Calculated properties

Task: estimate the DFT (PBEsol) result for strontium indium iodide (SrIn2I4) (C2/m).
Answer: formation energy -1.12 eV/atom

Q: What does r2SCAN meta-GGA give for Ba4Mo2SO7 (C2/m)?
A: The formation energy is -2.42 eV/atom.

Q: What does DFT (PBEsol) give for Ca3Cu7MgZn intermetallic (R3m)?
A: The formation energy is -0.11 eV/atom.

Task: estimate the MACE-MPA-0 (machine-learned potential) result for Ca9TeSe2C9 (P-62m).
Answer: formation energy -0.63 eV/atom

Task: estimate the MACE-MPA-0 (machine-learned potential) result for Pt2NiGe4 (R-3m).
Answer: formation energy -0.34 eV/atom

Task: estimate the SevenNet-l3i5 (machine-learned potential) result for Nb2MoCo intermetallic (P4/mmm).
Answer: formation energy -0.07 eV/atom

Q: What does rSCAN give for YSeO3F (P21/c) (remark: doubtful: it includes the strain energy of another functional's geometry)?
A: The formation energy is -2.64 eV/atom.

Q: What does OFR2 give for MgSc7Rh2Ag6 intermetallic (I4mm) (remark: doubtful: it includes the strain energy of another functional's geometry)?
A: The formation energy is -0.42 eV/atom.

Task: estimate the r2SCAN+D3(BJ)-ATM result for a freestanding sheet of Ca3Cu2O4Br2 (I4/mmm) (1-layer).
Answer: formation energy -2.17 eV/atom

Q: What does DFT (PBEsol) give for Mg2Hg2TeSe3 (Pm)?
A: The formation energy is -0.61 eV/atom.

Q: What does r2SCAN+rVV10 give for Ag2TcBr6 (R-3)?
A: The formation energy is -0.60 eV/atom.

Task: estimate the SevenNet-l3i5 (machine-learned potential) result for MgB2GeO6 (R-3).
Answer: formation energy -2.27 eV/atom

Q: What does DFT (PBEsol) give for Ge6Sn3SiC6 (Pm)?
A: The formation energy is 0.59 eV/atom.

Task: estimate the r2SCAN+D4 result for Ba3Si2As4 (C2/c) (remark: doubtful: it includes the strain energy of another functional's geometry).
Answer: formation energy -0.99 eV/atom

Task: estimate the DFT-LDA result for Co3Zn intermetallic (P4/mmm) (remark: doubtful: it includes the strain energy of another functional's geometry).
Answer: formation energy 0.04 eV/atom

Task: estimate the rVV10 result for SnGeSe3 (P21/c).
Answer: formation energy -0.32 eV/atom

Q: What does DFT (PBEsol) give for LiBaBiI3Cl3 (P1)?
A: The formation energy is -1.49 eV/atom.

Q: What does MS2 give for γ-Ag2WO4 (Fd-3m) (remark: doubtful: it includes the strain energy of another functional's geometry)?
A: The formation energy is -1.18 eV/atom.
Experiment gives Ag2WO4 (phase not stated) a formation enthalpy of -221.2 kcal/mol (298 K).

Task: estimate the revTPSS result for zirconium platinum gallium antimonide (Zr2Pt2GaSb) (I-42d) (remark: doubtful: it includes the strain energy of another functional's geometry).
Answer: formation energy -0.97 eV/atom

Q: What does PBEsol+D3 give for LaAg4Sn intermetallic (F-43m) (remark: doubtful: it includes the strain energy of another functional's geometry)?
A: The formation energy is -0.25 eV/atom.

Task: estimate the SG4 result for Sr2Ag3GaAl4 intermetallic (P-4m2) (remark: doubtful: it includes the strain energy of another functional's geometry).
Answer: formation energy -0.26 eV/atom

Task: estimate the DFT (PBEsol) result for aluminum indium sulfide (AlIn3S4) (Pm).
Answer: formation energy -0.60 eV/atom

Task: estimate the MS0 result for Ba2SrMg intermetallic (P4/mmm) (remark: doubtful: it includes the strain energy of another functional's geometry).
Answer: formation energy -0.03 eV/atom

Q: What does DFT (PBEsol) give for Pt7Cu2 intermetallic (P-31m)?
A: The formation energy is -0.08 eV/atom.

Task: estimate the vdW-DF-cx result for BaMo3Se3 (P63/m) (remark: doubtful: it includes the strain energy of another functional's geometry).
Answer: formation energy -0.89 eV/atom

Q: What does DFT (PBEsol) give for zirconium molybdenum tungsten oxide (Zr2Mo3WO16) (P1)?
A: The formation energy is -2.46 eV/atom.

Task: estimate the r2SCAN meta-GGA result for ruthenium indium oxide (RuInO4) (P2/c) (remark: not the ground state).
Answer: formation energy -1.36 eV/atom

Q: What does MS0 give for a freestanding sheet of LaTe2S (Cmcm) (1-layer) (remark: doubtful: it includes the strain energy of another functional's geometry)?
A: The formation energy is -1.41 eV/atom.

Task: estimate the PET-OMAD-S (machine-learned potential) result for yttrium indium telluride (Y5InTe4) (I4/m).
Answer: formation energy -1.25 eV/atom

Q: What does PET-OMat-S+D3(BJ) (machine-learned potential) give for InGaAl3Sb5 (Cm)?
A: The formation energy is -0.05 eV/atom.

Q: What does DFT-LDA give for TiCoIr (Imma) (remark: doubtful: it includes the strain energy of another functional's geometry)?
A: The formation energy is -0.47 eV/atom.

Task: estimate the PET-OMat-S (machine-learned potential) result for PtNi2PdGe2Si2 (I4mm).
Answer: formation energy -0.36 eV/atom